1. amorphous SiO2 with 4.1 OH/nm², reaction O-H* + Al(iBu)3 → O-Al(iBu)2* + isobutane (Al(iBu)3 = triisobutylaluminium) at a full inhibitor layer of (dimethylamino)trimethylsilane (bound by SiMe3(NMe2) + H* → SiC3H9* + C2H7N; 2.8 per nm²), less one molecule per cell,, 10 Pa gas pressure, 1.45 nm² cell: transition-state theory on rev-vdW-DF2//r2SCAN+rVV10 (remark: not checked against measurements; one patch of a glass that a learned potential made; the slab has a lower form; with estimated vibrations) log10 of the net rate per site in s⁻¹, ignoring competing reactions (150 °C) -1.6, log10 of the net rate per site in s⁻¹, ignoring competing reactions (250 °C) -2.0, log10 of the net rate per site in s⁻¹, ignoring competing reactions (350 °C) -2.3